Computed values

Compound	Theory	Heat of formation [eV atom⁻¹]	lab value
spinel trinickel tetrasulfide	BLYP	-0.35	formation enthalpy -301.2 kJ/mol (298 K)